DFT results

## FeMg2H6 [Fm-3m], reaction: release_H2
the RPA on a reaction (on r²SCAN's orbitals) results
RPA decomposition energy per H2 released: 0.85 eV per molecule

## Sr2RuH6 [Fm-3m], reaction: release_H2
the RPA on a reaction (on r²SCAN's orbitals) results
RPA decomposition energy per H2 released: 1.88 eV per molecule

## RuCaSrH6 [F-43m], reaction: release_H2
the RPA on a reaction (on r²SCAN's orbitals) results
RPA decomposition energy per H2 released: 1.82 eV per molecule